Computed values

r2SCAN predicts that AgP3O8 [C2/m] has an energy of formation of -1.91 eV per atom.
r2SCAN predicts that Ag$_{5}$PaS$_{5}$ (silver protactinium sulfide) [C2/m] has an electrons per atom (filled shells, Ag 4d) of 9.8, a band centre from the valence band top (filled shells, Ag 4d) of -3.86 eV, an electrons per atom (filled shells, Pa 6d) of 2.7, an electrons per atom (filled shells, Pa 5f) of 1.8, a band centre from the valence band top (filled shells, Pa 5f) of -1.95 eV and an electrons per atom (filled shells, S 3p) of 4.7.